Relaxed structures from a DFT study of interstitial H in amorphous In-Si-Zn oxide (In:Si:Zn = 3:1:2)

They can include metastable forms and reference structures, such as a clean host or a free molecule. Learned potentials proposed many of the starting structures, and made any amorphous part.

A periodic cell (In30O85Si10Zn20), relaxed in r2SCAN:
145
Lattice="12.1842 0 0 0 12.1842 0 0 0 12.1842" pbc="T T T"
Si 9.525 2.415 0.111
O 9.263 4.017 0.094
O 4.336 10.451 0.089
O 6.306 3.799 0.163
In 11.202 10.588 0.301
O 1.478 7.474 0.429
In 7.712 5.516 0.592
Si 2.869 10.921 0.623
In 1.947 3.814 0.656
O 9.349 7.917 0.723
O 9.119 10.916 0.65
O 3.056 0.379 0.787
In 11.498 7.463 0.931
O 0.143 0.143 1.044
O 0.203 4.79 1.018
Zn 4.976 4.988 1.231
O 3.868 7.882 1.292
In 5.946 11.203 1.324
O 3.051 5.436 1.373
O 9.299 1.802 1.616
Si 2.52 6.998 1.591
O 6.262 8.998 1.57
O 6.025 1.385 1.733
In 8.354 9.308 1.846
O 11.717 9.349 1.945
O 2.398 10.367 2.09
Zn 11.425 1.439 2.234
Si 5.228 7.92 2.213
Zn 9.058 12.156 2.32
O 2.476 2.799 2.363
O 5.852 6.435 2.387
O 8.377 5.168 2.502
In 3.445 1.01 2.84
O 5.606 3.816 2.808
O 7.48 11.208 2.842
Zn 11.897 4.832 2.92
O 11.096 6.608 2.856
Zn 9.156 3.457 2.99
In 0.563 10.943 2.955
O 4.686 11.429 3.01
Si 6.043 2.296 3.104
O 11.102 3.051 3.15
O 1.896 7.248 3.066
O 10.856 11.927 3.214
O 4.697 8.325 3.698
O 8.665 8.525 3.662
Zn 3.616 10.001 3.673
O 7.527 2.33 3.874
Zn 2.287 3.942 3.909
O 1.907 0.219 4.038
In 9.061 6.47 4.017
O 5.011 1.613 4.128
In 5.777 5.334 4.219
In 11.936 7.933 4.239
Zn 6.107 11.687 4.355
O 3.611 5.235 4.617
O 0.595 4.542 4.699
O 9.343 4.435 4.861
In 3.164 7.304 4.917
O 0.058 10.005 4.855
O 7.099 6.738 5.03
O 9.584 1.275 5.06
Zn 11.448 3.028 5.116
Si 8.069 1.653 5.32
O 2.575 2.454 5.344
In 10.707 11.662 5.318
In 7.65 9.071 5.355
O 2.966 9.467 5.376
Si 1.712 1.06 5.461
O 10.353 7.33 5.465
O 0.093 1.321 5.558
O 7.081 0.479 5.744
O 1.195 7.416 5.749
O 5.953 10.256 5.716
O 9.139 10.423 6.019
O 5.729 4.529 6.201
Zn 0.938 5.565 6.338
In 3.832 3.806 6.442
Si 9.115 4.088 6.411
O 8.067 2.79 6.53
In 1.189 9.389 6.639
O 2.008 0.204 6.785
O 4.417 7.417 6.832
O 10.552 3.515 6.966
In 6.502 6.371 7.042
In 4.441 9.536 7.003
Zn 9.92 7.869 7.204
O 8.47 5.294 7.254
O 7.745 8.16 7.273
O 2.552 5.116 7.5
O 11.066 11.768 7.454
Zn 6.491 11.869 7.462
Zn 0.134 1.027 7.728
O 11.756 5.561 7.687
Zn 9.134 11.341 7.678
O 5.741 1.399 8.027
O 11.787 8.879 7.96
O 2.646 9.822 8.083
O 3.512 2.629 8.265
O 0.405 2.846 8.277
Si 11.488 4.084 8.393
Zn 7.542 2.191 8.507
O 5.747 10.398 8.506
Zn 2.433 11.635 8.558
O 8.085 0.343 8.732
In 3.628 6.679 8.768
Zn 7.408 9.278 8.758
Si 4.535 1.626 9.021
O 5.789 6.273 9.014
O 9.829 7.163 8.987
In 2.108 3.838 9.289
In 8.658 5.292 9.342
In 11.958 6.995 9.326
In 11.418 10.52 9.263
O 9.198 10.113 9.35
O 0.776 12.169 9.417
O 7.227 3.747 9.497
O 10.241 3.96 9.469
O 1.766 7.415 9.454
O 3.786 0.295 9.615
O 0.349 4.755 9.855
O 3.534 5.01 10.237
O 4.275 8.411 10.18
In 5.569 4.607 10.441
O 4.918 2.296 10.508
Zn 5.321 10.227 10.486
Zn 6.022 7.53 10.749
O 7.142 9.102 10.681
In 8.551 11.674 10.74
In 9.303 8.171 10.808
O 10.728 11.893 10.823
O 8.084 6.4 10.938
In 2.387 8.583 11.005
O 11.366 9.152 10.957
In 0.257 0.933 11.198
O 1.853 2.486 11.204
Zn 3.358 1.227 11.312
O 8.54 1.614 11.296
O 11.065 6.584 11.287
In 11.204 4.54 11.46
O 6.539 11.9 11.567
O 1.795 10.475 11.673
In 6.534 1.834 11.89
O 11.119 2.386 11.905
O 5.71 6.147 11.981
